Calculated properties

bare Mo(110) surface, ordered monolayer of the carboxylic acid C12H25NO2 (R-COOH → RCOO* + ½ H2, R = 11-aminoundecyl) by optB88-vdW on rev-vdW-DF2 geometries (remark: this kind of calculation missed its lab check; at one density or more, a carboxylate has bent over, and binds through its carbon too) → grafting density giving the lowest per-molecule energy (of 3.58, 4.09 and 4.77) 3.58 molecules/nm²
bare Ta(110) surface, ordered monolayer of the carboxylic acid C12H22O2 (R-COOH → RCOO* + ½ H2, R = undec-10-enyl) by optB88-vdW on rev-vdW-DF2 geometries (remark: this kind of calculation missed its lab check; at one density or more, a carboxylate has bent over, and binds through its carbon too) → grafting density giving the lowest per-molecule energy (of 3.72, 4.35 and 5.21) 3.72 molecules/nm²
bare Pd(111) surface, ordered monolayer of the phosphonic acid C10H6F17O3P (R-PO(OH)2 → RPO3H* + ½ H2, R = 1H,1H,2H,2H-perfluorodecyl) by r2SCAN+rVV10 on rev-vdW-DF2 geometries (remark: this kind of calculation missed its lab check; r2SCAN+rVV10's magnetism here may be an artefact; at one density or more, without spin, though the layer may be magnetic) → grafting density giving the lowest per-molecule energy (of 2.54, 3.05 and 3.81) 3.05 molecules/nm²
bare m-HfO2(001) surface, ordered monolayer of the carboxylic acid C8H8O2 (R-COOH → RCOO* + H*, R = benzyl, H* on a surface anion) by optB88-vdW on rev-vdW-DF2 geometries (remark: this kind of calculation missed its lab check; at one density or more, includes a rearrangement of the surface) → preferred areal density based on per-molecule energy (2.53 versus 3.79) 2.53 molecules/nm²
bare (110)-oriented NiAl surface, ordered monolayer of the thiol C12H10S (R-SH → RS* + ½ H2, R = biphenyl-4-yl) by optB88-vdW on rev-vdW-DF2 geometries (remark: this kind of calculation missed its lab check) → preferred areal density based on per-molecule energy (3.46 versus 4.33) 4.33 molecules/nm²
bare β-Ga2O3(010), ordered monolayer of the sulfonic acid C10H5F17O3S (R-SO3H → RSO3* + H*, R = 1H,1H,2H,2H-perfluorodecyl, H* on a surface anion) by BEEF-vdW on rev-vdW-DF2 geometries (remark: this kind of calculation missed its lab check) → preferred areal density based on per-molecule energy (1.46 versus 2.91) 1.46 molecules/nm²
bare wurtzite ZnO(10-10), ordered monolayer of the sulfonic acid C10H5F17O3S (R-SO3H → RSO3* + H*, R = 1H,1H,2H,2H-perfluorodecyl, H* on a surface anion) by rev-vdW-DF2 (remark: this kind of calculation missed its lab check) → grafting density giving the lowest per-molecule energy (of 1.99, 2.39 and 2.98) 2.98 molecules/nm²
uncoated rutile-phase TiO2(110), ordered monolayer of the phosphonic acid C18H39O3P (R-PO(OH)2 → RPO3H* + H*, R = octadecyl, H* on a surface anion) by optB88-vdW on rev-vdW-DF2 geometries (remark: this kind of calculation missed its lab check; sensitive to the slab's thickness; at one density or more, not every molecule is bonded to the surface; at one density or more, protons moved, so the layer isn't quite the equation's product) → grafting density giving the lowest per-molecule energy (of 2.61, 3.49 and 5.23) 2.61 molecules/nm²